{"formula": "monoclinic HfO2", "case": "sulfur–scandium complex (S(O)–Sc(Hf)), net charge -1, at the O lattice position having 3 Hf atoms 2.04 to 2.14 Å away", "xc": "r2SCAN", "remark": "such values missed their lab check", "O 1s BE shift vs. defect-free bulk in the initial-state approximation (single atom 3.4 Å from the defect centre, higher-valued of 2 environments at this distance) [eV]": -0.15, "initial-state O 1s BE shift vs. pristine bulk (one atom, 3.5 Å from defect center) [eV]": -0.27, "initial-state O 1s BE shift vs. pristine bulk (one atom, 3.8 Å from defect center) [eV]": -0.17, "initial-state O 1s BE shift vs. pristine bulk (one atom, 3.9 Å from defect center) [eV]": -0.30, "initial-state O 1s BE shift vs. pristine bulk (one atom, 4.8 Å from defect center) [eV]": -0.30}